## VTaO4 (vanadium tantalum oxide) [Cmmm], +1% (100) biaxial strain
r2SCAN results
N(E) within ~0.2 eV of EF: 0.446 states/eV per atom
degree of spin polarisation around EF: 99.99 %
highest spin magnetic moment among all atomic sites: 1.851 μ_B

## Ag-Ni-Cu-Al compound AgNiCu2Al4 [Pmmm], +4.5% (001) biaxial strain
r2SCAN results
N(E) within ~0.2 eV of EF: 0.219 states/eV per atom

## Sr2RuO2S2 [I4/mmm]
PBE results
N(E) within ~0.2 eV of EF: 0.470 states/eV per atom
degree of spin polarisation around EF: -43.54 %
highest spin magnetic moment among all atomic sites: 1.249 μ_B

## BaSrZr2Te6 (barium strontium zirconium telluride) [P-6m2]
PBE results
N(E) within ~0.2 eV of EF: 0.407 states/eV per atom

## L12 LaPd3 [Pm-3m], -3% biaxial strain in the (001) plane
r2SCAN results
remark: doubtful
N(E) within ~0.2 eV of EF: 0.232 states/eV per atom

## WMoCo2 [Cmmm], on the lattice of TaMoCo2
LDA results
N(E) within ~0.2 eV of EF: 0.723 states/eV per atom
average Fermi velocity: 4.232 10⁵ m/s
highest spin magnetic moment among all atomic sites: 0.000 μ_B

## HfVMo2N4 (hafnium vanadium molybdenum nitride) [Pmm2]
revPBE results
N(E) within ~0.2 eV of EF: 0.324 states/eV per atom

## Mn-Ir-Ni compound Mn6IrNi [P-6m2], keeping the Mn6IrPt lattice
r2SCAN results
N(E) within ~0.2 eV of EF: 0.786 states/eV per atom

## TiMoS4 (titanium molybdenum sulfide) [P-6m2]
r2SCAN+D3(BJ) results
remark: doubtful
N(E) within ~0.2 eV of EF: 0.147 states/eV per atom

## TiNbGe2Si2 [C2], -1.6% (100) biaxial strain
r2SCAN results
N(E) within ~0.2 eV of EF: 0.264 states/eV per atom

## ZnCNi3 [Pm-3m]
LDA results
N(E) within ~0.2 eV of EF: 0.799 states/eV per atom
G_Hill: 70.30 GPa
Young's modulus (Voigt–Reuss–Hill average): 192.5 GPa
elastic tensor component C11: 438.3 GPa
elastic tensor component C12: 148.9 GPa
elastic tensor component C44: 41.36 GPa

## Hf2Ti2C3N [R-3m]
PBEsol results
N(E) within ~0.2 eV of EF: 0.146 states/eV per atom

## D022 niobium trialuminide, applied [110]–[001] shear of +1.5%
PBE results
N(E) within ~0.2 eV of EF: 0.135 states/eV per atom
strain energy Es: 1.154 meV atom⁻¹
stress in shear: 1.540 GPa

## ZrBrCl [P4/nmm], keeping the TiBrCl lattice
PBEsol results
N(E) within ~0.2 eV of EF: 1.518 states/eV per atom

## K2AuAlI6 (potassium gold aluminum iodide) [P4/mmm], at a pressure of 2 GPa
WC results
N(E) within ~0.2 eV of EF: 0.093 states/eV per atom

## CaNi2Ge2 (calcium nickel germanide) [I4/mmm]
PBEsol results
N(E) within ~0.2 eV of EF: 0.615 states/eV per atom
direction-averaged Drude plasma frequency: 5.330 eV
ab-plane unscreened plasma frequency: 5.329 eV
Drude plasma frequency for light polarized along c: 5.330 eV
orientationally averaged ρλ figure of merit: 9.525 10⁻¹⁶ Ω m²
resistivity–mean free path product in the basal plane: 8.836 10⁻¹⁶ Ω m²